Calculated properties

compound; case; method; minimum adsorbate–surface H–Ru distance [Å]
monatomic hydrogen adsorbed on the (10-15) facet of Ru after adsorption of ethyl-Cp groups to an areal density of 1.8 nm⁻²; slab area 1.69 × 10⁻¹⁴ cm² per cell; rev-vdW-DF2; 1.87